According to r2SCAN+rVV10, a substitutional calcium impurity at the bismuth site in skippenite (Bi$_{2}$Se$_{2}$Te) (substituted fraction x = 1/14) has an a of 4.230 angstrom, a lattice parameter c of 29.76 angstrom, an average distance from the dopant site to its 6 nearest neighbors of 3.071 angstrom and a relative variation of the volume per atom of -0.481 %.

At the DFT (r2SCAN) level, Sn substituting for As in BeZnGe2As4 (space group I-42m) (1 in 16) shows an a of 5.545 angstrom, a lattice parameter c of 11.13 angstrom, an average distance from the dopant site to its 4 nearest neighbors of 2.555 angstrom and a relative variation of the volume per atom of 1.593 %.

At the DFT (r2SCAN) level, tetragonal Cs$_{2}$MoF$_{5}$ (space group P4/mmm) shows an a of 6.639 angstrom and a lattice parameter c of 4.151 angstrom.

According to DFT (r2SCAN), a substitutional sulfur impurity at the tellurium site (next to 2 Pb and 4 Sn) in monoclinic PbSnSeTe (space group P2/m) (12.5% S substitution) has an a of 7.658 angstrom, a lattice parameter b of 4.409 angstrom, a lattice parameter c of 7.660 angstrom, an average distance from the dopant site to its 6 nearest neighbors of 3.052 angstrom and a relative variation of the volume per atom of -1.529 %.

According to DFT (r2SCAN), CaBe2Ge2-type CeNi$_{2}$As$_{2}$ has an a of 4.216 angstrom, a lattice parameter c of 9.171 angstrom, a D$_{calc}$ of 8.301 g/cc, a nearest-neighbor distance averaged over all atoms of 2.510 angstrom and a shortest interatomic distance of 2.350 angstrom.

At the HSE06+D3 level, monoclinic Hf$_{3}$S$_{2}$Se$_{2}$Te$_{2}$ (space group C2) shows an a of 6.522 angstrom, a lattice parameter b of 11.29 angstrom, a lattice parameter c of 6.616 angstrom, a D$_{calc}$ of 6.919 g/cc, a nearest-neighbor distance averaged over all atoms of 2.628 angstrom and an angle β between the conventional lattice vectors a and c of 93.37 deg.

According to DFT (r2SCAN), Ge substituting for In (site 4 of 4) in CdIn4P4S (space group R3m) (1 in 16) has an a of 4.171 angstrom, a lattice parameter c of 50.96 angstrom, an average distance from the dopant site to its 4 nearest neighbors of 2.439 angstrom and a relative variation of the volume per atom of -0.499 %.

According to hybrid DFT (HSE06), a substitutional nitrogen impurity at the oxygen site in orthorhombic RbAgO$_{2}$ (space group Cmcm) (substituted fraction x = 1/16) has an a of 4.717 angstrom, a lattice parameter b of 12.45 angstrom, a lattice parameter c of 5.922 angstrom, an average distance from the dopant site to its 2 nearest neighbors of 1.983 angstrom and a relative variation of the volume per atom of 0.482 %.

At the DFT (r2SCAN) level, hexagonal BeHfSi (space group P6$_{3}$/mmc) shows an a of 3.693 angstrom, a lattice parameter c of 7.116 angstrom, a D$_{calc}$ of 8.519 g/cc, a nearest-neighbor distance averaged over all atoms of 2.347 angstrom and a shortest interatomic distance of 2.132 angstrom.

According to DFT (r2SCAN), a substitutional chromium impurity at the bismuth site in hexagonal Bi$_{2}$Si$_{3}$O$_{9}$ (space group P6$_{3}$/m) (substituted fraction x = 1/4) has an a of 6.699 angstrom, a lattice parameter c of 9.570 angstrom, an average distance from the dopant site to its 3 nearest neighbors of 1.858 angstrom and a relative variation of the volume per atom of -3.568 %.

According to DFT (r2SCAN), In substituting for Ge (site 1 of 4) in Ge3C2 (space group I-4m2) (16.7% In) has an a of 3.368 angstrom, a lattice parameter c of 25.67 angstrom, an average distance from the dopant site to its 4 nearest neighbors of 2.226 angstrom and a relative variation of the volume per atom of 6.214 %.

At the DFT (PBEsol) level, a substitutional copper impurity at the tin site in L21 MnCo$_{2}$Sn (substituted fraction x = 1/8) shows an a of 5.859 angstrom, an average distance from the dopant site to its 8 nearest neighbors of 2.479 angstrom and a relative variation of the volume per atom of -2.096 %.